Cu (Fm-3m), Ir on Cu's site at the 1/2⟨110⟩ 60° dislocation, Burgers vector 1/2⟨110⟩, line along ⟨110⟩, glide plane (111), one defect per 7.6 Å of line by DFT (PBEsol) (remark: the same calculation in r2SCAN missed its lab check) => defect–dislocation binding energy, positive for attraction 0.08 eV
elemental tantalum (Im-3m), Te substituting for Ta at the (112) coherent twin boundary, with an in-plane translation away from the ideal structure by RPBE on r2SCAN geometries (remark: not checked against measurements; the reference site may not be converged) => segregation energy at the site closest to the fault plane (negative = bound) -0.162 eV
lead zirconate titanate 50/50 (R3m), tungsten dopant on a titanium site by r2SCAN with HSE06 band edges (remark: spin-orbit coupling matters here, and is left out; less sure for a partly filled d or f shell; a charge may not be stable; the host's gap is unsure) => ε(+/2+) − E_v 2.97 eV, E_c − ε(+/2+) 0.91 eV, ε(0/+) − E_v 3.20 eV, E_c − ε(0/+) 0.67 eV
clean Ru(0001), reaction Ru(dmbd)(CO)3 → Ru(dmbd)(CO)2* + CO* (Ru(dmbd)(CO)3 = tricarbonyl(2,3-dimethylbutadiene)ruthenium) at a full inhibitor layer of acetic acid (bound by AcOH → C2H3O2* + ½ H2; 7.6 per nm²), less one molecule per cell,, 1.57 nm² surface unit cell, gas-phase pressure of 10 Pa by transition-state theory on rev-vdW-DF2//r2SCAN+rVV10 (remark: not checked against measurements; a higher saddle may lie on the way; from a constrained structure, not a true saddle; the inhibitors move aside, over an unknown barrier; with estimated vibrations) => common logarithm of the forward reaction rate coefficient (per second, from the adsorbed state) at 250 °C -11.0
sphalerite-structure GaN:Sc (33.3 at.% of cations), fully relaxed Ga32Sc16N48 supercell, one special quasi-random structure by HSE06 on r2SCAN+rVV10 geometries (remark: this method missed its lab check) => calculated energy band gap (counting any defect levels) 3.79 eV
the gas-phase abstraction TiCpCl3 + CH3 → TiCpCl2 + CH3Cl by transition-state theory with Eckart tunneling on PBE0-D3(BJ)//ωB97X-D3(BJ) (remark: not checked against measurements) => base-10 logarithm of the limiting high-pressure rate constant k_∞ in cm³ molecule⁻¹ s⁻¹ at 100 °C -17.5, base-10 logarithm of the limiting high-pressure rate constant k_∞ in cm³ molecule⁻¹ s⁻¹ at 200 °C -16.6, base-10 logarithm of the limiting high-pressure rate constant k_∞ in cm³ molecule⁻¹ s⁻¹ at 300 °C -16.1, base-10 logarithm of the limiting high-pressure rate constant k_∞ in cm³ molecule⁻¹ s⁻¹ at 400 °C -15.7
organosilicate glass (SiCOH) with 25% of the bridging O atoms replaced by CH2 (Si32C16O48H32 supercell), one CH4 molecule by r2SCAN+rVV10 (remark: not checked against measurements; the glass is a bond-switching model) => solution energy E_sol at the lowest-energy site (gas-phase reference, negative = bound, median over 5 simulation cells) -0.31 eV, incorporation energy with zero-point correction at the most stable site (from the free gas, negative if exothermic, median over 5 cells) -0.27 eV
gaseous YCl2 by ωB97X-D3(BJ) => dipole moment 2.83 D
F occupying the oxygen site in amorphous 4:2:3 In-Ga-Zn oxide, O site originally coordinated by Ga (1.85 Å) and two In (2.09, 2.14 Å), E_F at the CBM, referenced to ½F2 and ½O2 by r2SCAN meta-GGA (remark: a learned potential made the glass; not checked against measurements; one site in one model) => defect formation energy E^f[X^q] for q = +1 -1.33 eV
rutile-phase TiO2 containing 2 Ga in place of Ti and 1 vacant O site per 8 formula units, fully strained (110) epilayer on MoO2, lowest-energy configuration sampled, SG P1, axes as in ideal rutile, a ≤ b by PBEsol on r2SCAN+rVV10 geometries (remark: not checked against measurements; for one orientation of the dopants) => mean Born effective charge Z*_aa of O -2.45 e, avg. O Born effective charge (BEC, bb component) -2.46 e, avg. O Born effective charge (BEC, cc component) -3.04 e
antipolar o-Hf0.5Zr0.5O2 (Pbca) with Ce substituted at 25% of the cation sites, fully relaxed Hf12Zr12Ce8O64 supercell, one special quasi-random structure by DFT-LDA (remark: not checked against measurements) => relative energy (polar Pca2_1 phase = 0) 2.5 meV per formula unit
bare GaN(10-10), B atom (in BCl2; bonded to 2 Cl, and to N of the surface) of reacted BCl3 (split into BCl2 (on N) and Cl (on Ga)), coverage 1.01 per nm² by r2SCAN on r2SCAN+rVV10 geometries (remark: other products may be lower) => ground-state Bader charge of B 2.11 e
ionization of aqueous C6H6O2 to C6H5O2⁻ and H⁺, ligand, in any protonation state: catecholate by r2SCAN-D4/SMD//B3LYP-D4 with no outer waters and a literature proton hydration energy (remark: the same calculation in ωB97M-V/SMD missed its lab check; the method's mean absolute error on like measurements is 3.4 log units) => dissociation constant (pKa, 25 °C) 11.8
amorphous SiO2 film surface with an areal OH density of 4.1/nm², reaction O-H* + Hf(MeCp)2Me(OMe) → O-Hf(MeCp)2(OMe)* + CH4 (Hf(MeCp)2Me(OMe) = methoxo(methyl)bis(methylcyclopentadienyl)hafnium) at a full inhibitor layer of acetic acid (bound by AcOH + OH* → C2H3O2* + H2O; 3.4 per nm²), 1.45 nm² supercell by ωB97M-V//r2SCAN+rVV10 (remark: not checked against measurements; one patch of a glass that a learned potential made; the slab has a lower form) => energy of the transition state with respect to the separated reactants 0.86 eV, activation barrier from the adsorbed state 1.83 eV, ΔE_TS = E_TS(with inhibitor) − E_TS(without inhibitor), best site on each surface 1.47 eV
NH adsorbed on Si-terminated tetragonal MoSi2(112) precovered with 16.9 Si per nm², 1.24 nm² cell by rev-vdW-DF2 (remark: the surface itself rearranges; the layer rearranges into a lower form than its reference) => d(N_ads–Si_surf), shortest 1.77 Å, nitrogen–hydrogen bond length in the adsorbate 1.02 Å
initially bare bixbyite In2O3(111) surface after replacement of 6.8 O/nm² with Cl (2 Cl per O replaced), 1.78 nm² surface cell by r2SCAN+rVV10 (remark: a rebuilt layer, which a real surface needn't reach) => mean Bader charge per added chlorine atom bonded to 3 In -0.62 e, average Cl–In bond length of added Cl bonded to 3 In 2.700 Å
gaseous TiH⁻, triplet, anion of: titanium monohydride by ωB97M-V//ωB97X-D3(BJ) (remark: the singlet is spin-contaminated, so the true gap is probably about twice this) => relative electronic energy of the singlet (triplet = 0) 0.43 eV
the gas-phase dissociation SiH2(SMe)⁺ → SiH(SMe)⁺ + H by ωB97M-V//ωB97X-D3(BJ) (remark: not checked against measurements) => energy of dissociation at 0 K 3.77 eV
LiYGa4 (P-6m2), r2SCAN structure by HSE06 + Boltzmann transport with a constant mean free path (remark: not checked against measurements) => Δρ_⊥/ρ_0 (orbital, averaged over three axes, Bλ = 100 T·nm) 2.6 %, Δρ_⊥/ρ_0 (orbital, averaged over three axes, Bλ = 1000 T·nm) 150 %, three-axis-averaged longitudinal orbital magnetoresistance at Bλ = 100 T·nm 0.26 %, three-axis-averaged longitudinal orbital magnetoresistance at Bλ = 1000 T·nm 5.5 %
gas-phase reaction GeH4 + NH3 → GeH3(NH2) + H2 by ωB97M-V//PBE0-D3(BJ) (remark: not checked against measurements; the barrier from the reactants' complex may be much higher) => enthalpy of activation at 298 K (one step, relative to separated reactants) 212.7 kJ/mol, one-step Gibbs free energy barrier at 298 K and 1 bar relative to the separated reactants 250 kJ/mol, one-step Gibbs free energy barrier at 500 K and 1 bar relative to the separated reactants 275 kJ/mol, one-step Gibbs free energy barrier at 700 K and 1 bar relative to the separated reactants 300 kJ/mol
amorphous oxide with a metal composition of In:Ga:Zn = 2:1:2, Zn atom (bonded to 4 O; 3.60 Å from the defect) at interstitial H (charge +1; as a hydroxyl; nearest metals In at 2.5 Å, Zn at 2.7 Å, In at 2.8 Å, Ga at 2.9 Å and In at 3.1 Å) by HSE06 on r2SCAN geometries (remark: such values missed their lab check; a learned potential made the glass) => ⁶⁷Zn quadrupolar coupling constant C_Q 16.9 MHz
monoclinic ZrO2(010) sandwiched between TiN(001) electrodes, Zr atom (bonded to 5 O at 1.95 to 2.23 Å and 1 N at 2.20 Å; 2.3 Å into the monoclinic ZrO2(010) from the electrode's outer plane) in a stack by r2SCAN meta-GGA (remark: one small model of the interface; the stack has a lower, rebuilt form; the stack's own moments are left out) => ground-state Bader charge of Zr 2.53 e, core-hole-induced increase in on-site electron occupation for bands within about 1 eV of E_F 0.83
Au4Al (P213) by r2SCAN meta-GGA => lattice constant a 6.978 Å [experimental value: a = 6.92 Å (β', cP20)]
beta-carborundum, selenium dopant on a carbon site, net charge +1, 1 unpaired e⁻, 1E20 defects/cc, free-carrier scattering omitted by HSE06 (partly with r2SCAN force constants) + T-matrix and Boltzmann transport (remark: the same calculation in r2SCAN missed its lab check on dopants that give free carriers; the defect's scattering is probably a little low; leaves out scattering by the defect's spin or reorientation) => average inverse relaxation time for phonon-defect scattering at 2 THz (force-constant change ΔK only) 0.044 ns⁻¹, average inverse relaxation time for phonon-defect scattering at 3 THz (force-constant change ΔK only) 0.28 ns⁻¹, average inverse relaxation time for phonon-defect scattering at 4 THz (force-constant change ΔK only) 1.2 ns⁻¹, average inverse relaxation time for phonon-defect scattering at 6 THz (force-constant change ΔK only) 13 ns⁻¹, average inverse relaxation time for phonon-defect scattering at 8 THz (force-constant change ΔK only) 120 ns⁻¹, average inverse relaxation time for phonon-defect scattering at 12 THz (force-constant change ΔK only) 71 ns⁻¹